Calculated properties

| formula | symmetry | case | theory | result |
|---|---|---|---|---|
| Ir3AuZn4 | I4/mmm | - | r²SCAN | L* (CIELAB colour) 79; CIELAB a* 0.00; CIELAB b* 2; C* value in CIELAB color space 2 |
| SrPd(SeO3)2 | C2/c | - | r²SCAN | hydrostatic pressure coefficient of the energy gap -6.5 meV/GPa; theoretical hydrostatic deformation potential of the gap (dE_g/dlnV) 0.30 eV; theoretical volume deformation potential of the minimum direct band gap 0.51 eV; bulk modulus (K) 45.3 GPa |
| CsIBr4 | C2/c, #15 | - | r2SCAN+rVV10 shifted to the HSE06 gap | refractive index at 589 nm at 13° to the c axis 2.22; refractive index along the b axis at 589 nm 2.39; n(589 nm) at 19° from the a axis 2.78 |
| Ag2HgGeS4 | I-42m, #121 | - | r²SCAN | Ge 4p orbital occupancy per atom 2.1; S 3p orbital occupancy per atom 4.8; normalized first moment of the occupied S 3p projected density of states about the VBM -3.12 eV |
| CoHf6Cl15 | Im-3m | - | r2SCAN+SOC | split-off energy Δ_so 0.16 eV; energy separation of the spin-split valence bands 0.00 meV; linear-in-k valence-band spin-splitting parameter 0.00 eV Å; Δ_SO (conduction band) 0.022 eV; SOC-induced conduction-band spin splitting 0.00 meV |
| IrPt3 | R-3m, #166 | - | r²SCAN | mean imaginary dielectric constant ε₂ due to interband transitions at wavelengths of 800 to 2500 nm 78 |
| NZP-type RbHf2(PO4)3 | - | - | r²SCAN | r2SCAN band gap without spin-orbit coupling 5.84 eV |
| Cu2CdGeTe2S2 | C2, #5 | - | r²SCAN | electric field gradient (EFG) V_zz at germanium nuclei -2.13 ×10²¹ V/m²; asymmetry parameter of the electric field gradient at Ge 0.33; magnitude of the Ge quadrupole coupling constant 10.1 MHz; highest Ge NQR frequency 1.66 MHz; electric field gradient (EFG) V_zz at tellurium nuclei 45.7 ×10²¹ V/m²; asymmetry parameter of the electric field gradient at Te 0.23 |
| Cu6AlSn | Pmm2 | - | r²SCAN | interband ε_2 at 3 eV 14; interband ε_2 at 5 eV 6.6 |
| LaPd4Sn2 | I4/mcm, #140 | - | r²SCAN | theoretical band gap in the presence of spin-orbit coupling 0.00 eV |
| Sr4Bi2S | Cmce | - | HSE | theoretical band gap 1.04 eV |
| HfV2 | I4122, #98 | - | r²SCAN | shortest V–V bond length 2.52 Å; shortest Hf–V distance 2.92 Å |
| MgMn4O8 | Pc, #7 | - | r2SCAN+U | density of states effective mass for electrons 0.72 m_0; N_c at room temperature 1.5e+19 cm⁻³; splitting between the lowest CB and the next like-spin CB 0.10 eV; ΔE from CBM to opposite-spin CBM 0.13 eV; hole mass 2.1 m_0; hole DOS effective mass 1.4 m_0 |
| BaSrCuO3 | C2/m, #12 | - | r²SCAN | mean atomic spin moment of copper including its induced spin density 0.53 Bohr magnetons |
| skutterudite iridium triantimonide | - | 121Sb Mössbauer parameters | r²SCAN | isomeric shift of Sb referred to InSb -0.05 mm/s; e²qQ for Sb 7.38 mm/s; electric field gradient (EFG) V_zz at antimony nuclei -16.8 ×10²¹ V/m²; asymmetry parameter of the electric field gradient at Sb 0.72 |
| LaPdIn2 | Cmcm, #63 | - | r²SCAN | In 5s orbital occupancy per atom 1.1; indium 5s band centre (filled states only, Fermi level at zero) -5.76 eV; In 5p orbital occupancy per atom 2.0; indium 5p band centre (filled states only, Fermi level at zero) -2.47 eV |
| SrCa5Mg2 | Immm | - | r²SCAN | μ_0M_s 0.015 T; spin polarisation at the Fermi level 7 % |
| Mg3Ru3Ga2B | P-62m, #189 | - | r²SCAN | L* (CIELAB colour) 75; CIELAB a* 1; CIELAB b* 4; C* value in CIELAB color space 4 |
| RaRuF6 | R-3m, #166 | - | r²SCAN | magnitude of the Ru spin magnetic moment with spin-orbit coupling 1.19 Bohr magnetons |
| CsBiGeO4 | P21/m, #11 | - | r²SCAN | magnitude of the Bi quadrupole coupling constant 420 MHz; highest Bi NQR frequency 70.0 MHz; electric field gradient (EFG) V_zz at germanium nuclei -7.13 ×10²¹ V/m²; asymmetry parameter of the electric field gradient at Ge 0.09; magnitude of the Ge quadrupole coupling constant 33.8 MHz; highest Ge NQR frequency 5.63 MHz |
| Rb3Na2ReO6 | C2/m, #12 | - | r²SCAN | atomic volume 17.6 Å3/atom |
| ScRh2Sb | P4/mmm, #123 | - | r²SCAN | L* (CIELAB colour) 77; CIELAB a* -1; CIELAB b* 4; C* value in CIELAB color space 4 |
| C3H4N8O4 | P-1, #2 | - | r2SCAN+rVV10 | distance to the convex hull 565 meV per atom; E_coh per atom 4.37 eV atom⁻¹; theoretical density 1.84 g/cm3 |
| YPd4Zn2Al | R-3m | - | r²SCAN | Y 4d partial density of states at the Fermi level per eV per Y atom 0.58; Pd 4d partial density of states at the Fermi level per eV per Pd atom 0.20; Zn 3d partial density of states at the Fermi level per eV per Zn atom 0.008; Al 3p partial density of states at the Fermi level per eV per Al atom 0.39 |
| NaNpTiO6 | P-31c, #163 | - | r²SCAN | density of states effective mass for electrons 18 m_0; N_c at room temperature 1.9e+21 cm⁻³; energy distance from the lowest conduction band to the next 0.00 eV; hole mass 3.1 m_0; hole DOS effective mass 12 m_0; 300 K effective density of valence-band states N_V 1.1e+21 cm⁻³ |
| KCuRuF6 | C2, #5 | - | r²SCAN | average QTAIM atomic volume of K 20.3 Å³; average QTAIM atomic volume of Cu 9.9 Å³; average QTAIM atomic volume of Ru 12.1 Å³; average QTAIM atomic volume of F 15.3 Å³ |
| SrCa8Rh2 | C2/m, #12 | - | r²SCAN | average QTAIM atomic volume of Sr 51.4 Å³; average QTAIM atomic volume of Ca 28.4 Å³; average QTAIM atomic volume of Rh 62.4 Å³ |
| SrMoO4 (strontium molybdate) | Cmcm, #63 | - | r²SCAN | density of states effective mass for electrons 1.6 m_0; N_c at room temperature 5.2e+19 cm⁻³; energy distance from the lowest conduction band to the next 0.31 eV; hole mass 4.7 m_0; hole DOS effective mass 5.8 m_0; 300 K effective density of valence-band states N_V 3.5e+20 cm⁻³ |
| Zr3Au2Al | P4/mmm | - | r²SCAN | theoretical band gap in the presence of spin-orbit coupling 0.00 eV |
| Sr2Au6Ga3 | R-3c, #167 | - | r²SCAN | Sr 4d partial density of states at the Fermi level per eV per Sr atom 0.31; Au 5d partial density of states at the Fermi level per eV per Au atom 0.056; Ga 4s partial density of states at the Fermi level per eV per Ga atom 0.037; Ga 4p partial density of states at the Fermi level per eV per Ga atom 0.37 |
| CsCo2AsBr8 | R-3, #148 | - | r2SCAN+U+rVV10 | magnitude of the Co quadrupole coupling constant 10.3 MHz; highest Co NQR frequency 2.20 MHz; electric field gradient (EFG) V_zz at arsenic nuclei 0.136 ×10²¹ V/m²; asymmetry parameter of the electric field gradient at As 0.00; magnitude of the As quadrupole coupling constant 1.02 MHz; highest As NQR frequency 0.511 MHz |
| Cs2LiCaI5 | Cmc21 | - | r2SCAN+rVV10 | theoretical lowest direct bandgap including spin-orbit interaction 3.74 eV |